{"compound": "HfSnO4 (hafnium tin oxide)", "space_group": "#65", "system": "(100) surface, 6.7 Å slab", "method": "r2SCAN", "mean distance to the nearest neighbour [Å]": 1.997, "distance between the film's outermost nuclei [Å]": 6.299, "shortest distance between two atoms [Å]": 1.947}
{"compound": "Hf-Ag-Ga compound HfAgGa2", "space_group": "#123", "system": "Hf_Ag (q = 0), 32 atoms per supercell", "method": "PBE", "mean outward shift of the defect site's first shell of neighbours [Å]": 0.034, "largest shift of a host atom [Å]": 0.116}
{"compound": "Ga2InSbAs2(11-20)", "space_group": "#156", "system": "4.3 Å slab", "method": "LDA", "electron affinity [eV]": 3.88}
{"compound": "NbVO5", "space_group": "P2/m", "method": "MACE-MPA-0 (machine-learned potential)", "remark": "doubtful: it relaxed to a cell whose proportions differ from the given one's by over 8%", "highest zone-centre vibration of the computed cell [cm⁻¹]": 912.2}
{"compound": "Bi3Te2Se", "space_group": "#156", "method": "PBE+D3", "elastic constant C13 [GPa]": 23.74, "elastic constant C33 [GPa]": 40.57, "elastic constant C44 [GPa]": 27.93, "Poisson's ratio (Hill average)": 0.243}
{"compound": "Sn2GeSi", "space_group": "Cm", "system": "(010) surface, 8.2 Å film", "method": "LDA", "remark": "doubtful", "density of states within about 0.2 eV of the Fermi level [states/eV per atom]": 0.519}
{"compound": "LaIrSi3 (lanthanum iridium silicide)", "space_group": "#107", "system": "(100) surface, 6.4 Å slab", "method": "PET-OMat-S (machine-learned potential)", "surface energy [J/m²]": 1.20}
{"compound": "Ir2ZnB2 (iridium zinc boride)", "space_group": "#139", "system": "(101) surface, 11.5 Å slab", "method": "LAK", "remark": "doubtful: it includes the strain energy of another functional's geometry", "surface energy [J/m²]": 1.93}